Computed values

WC predicts that cubic cesium zirconium iodide (remark: doubtful: it includes the strain energy of another functional's geometry) has an E$_f$ of -1.46 eV atom⁻¹. PBE predicts that yttrium aluminum silicide (YAlSi) (space group Cmcm) has a DOS near E$_F$ (about ±0.4 eV) of 0.306 states/eV per atom.